Within HSE06 on r2SCAN geometries, the metal atom (of those within 4 Å) whose 1s level changes most at interstitial H (charge +1) in InGaZnO4 in a low-density amorphous state at 5.24 g/cm³ (remark: such values missed their lab check, which had only other elements; a learned potential made the glass; some sites include a lasting rearrangement of the glass) is found to have a mean magnitude of the ¹¹⁵In quadrupolar coupling constant C_Q over 6 sites where that atom is In of 241 MHz, a smallest absolute ¹¹⁵In quadrupole coupling constant C_Q among 6 sites where the atom is In of 157 MHz, a ¹¹⁵In C_Q magnitude (max. of 6 In sites) of 271 MHz and a site-to-site variation in the absolute ¹¹⁵In quadrupole coupling constant C_Q (1σ, 6 indium sites) of 42 MHz.